[DFT (r2SCAN)] Fe2Pd5Pt in Pbam: electronic density of states at the Fermi level N(EF) = 0.51 per eV per atom
[DFT (r2SCAN)] Al2NiTi in P4/mmm: interband contribution to ε2 at 0.5 eV = 47, interband contribution to ε2 at 0.75 eV = 45, interband contribution to ε2 at 1 eV = 37, interband contribution to ε2 at 1.25 eV = 25, interband contribution to ε2 at 1.5 eV = 20, interband contribution to ε2 at 2 eV = 18
[DFT (r2SCAN)] S3V2 in P2_1/c: electronic density of states at the Fermi level N(EF) = 0.26 per eV per atom
[DFT (r2SCAN)] AgCr5S8 in P2_1/m: shear modulus of elasticity = 25.3 GPa, Young's modulus E = 67.2 GPa, Poisson's coefficient ν = 0.33, mass density = 4.06 g/cm³, bulk modulus B = 63.1 GPa, universal elastic anisotropy (AU) = 4.3
[DFT (r2SCAN)] Al2Co in Fddd: average atomic basin volume of cobalt from Bader analysis = 24.2 Å3, average atomic basin volume of aluminum from Bader analysis = 8.2 Å3
[DFT (r2SCAN)] ScRh2Sb in P4/mmm: interband contribution to ε2 at 0.5 eV = 43, interband contribution to ε2 at 0.75 eV = 32, interband contribution to ε2 at 1 eV = 23, interband contribution to ε2 at 1.25 eV = 14, interband contribution to ε2 at 1.5 eV = 9.3, interband contribution to ε2 at 2 eV = 20
[r²SCAN+rVV10] Br6Cs2SbTl in P2_1/c: electron density-of-states effective mass = 0.57 m₀, effective conduction band density of states (300 K) = 1.1e+19 per cm³, energy separation to the next conduction band = 0.01 eV, hole effective mass mh* = 0.23 m₀, hole density-of-states effective mass = 0.22 m₀, valence band effective density of states Nv at 300 K = 2.6e+18 per cm³
[r²SCAN+rVV10] C30H22 in P-1: average atomic basin volume of carbon from Bader analysis = 11.1 Å3, average atomic basin volume of hydrogen from Bader analysis = 6.8 Å3